ScMgAu2 (P4/mmm) by r2SCAN meta-GGA → nearest neighbours (Sc–Au) 2.88 Å, nearest neighbours (Mg–Au) 2.89 Å
LiCe2NiS5 (Cmc21) by r2SCAN meta-GGA → formation energy -1.68 eV/atom